Crystal & System & Method & Result \\
\hline
reactant adduct in the vapor-phase protolysis step Ir(CH$_3$O)F$_5$ + CH$_3$OH → Ir(CH$_3$O)$_2$F$_4$ + HF & multiplicity = 4 & ωB97X-D3(BJ) & Ir-F distance (bond that the reaction breaks) 2.09 Å; Ir-F Mayer bond order (bond that the reaction breaks) 0.34; H-O distance (bond that the reaction breaks) 1.33 Å; H-O Mayer bond order (bond that the reaction breaks) 0.36; Ir-O distance (bond that the reaction forms) 3.74 Å; Ir-O Mayer bond order (bond that the reaction forms) 0.00 \\
ligand-exchange intermediate for IrF$_6$(g) + In(CH$_3$)$_3$(g) → Ir(CH$_3$)F$_5$(g) + In(CH$_3$)$_2$F(g) & quartet state, no reacting bonds besides the old Ir-F and the new In-F & ωB97X-D3(BJ) & Ir-F distance (bond that the reaction breaks) 1.97 Å; Ir-F Mayer bond order (bond that the reaction breaks) 0.53; In-C distance (bond that the reaction breaks) 4.47 Å; In-C Mayer bond order (bond that the reaction breaks) 0.00; Ir-C distance (bond that the reaction forms) 4.44 Å; Ir-C Mayer bond order (bond that the reaction forms) 0.00 \\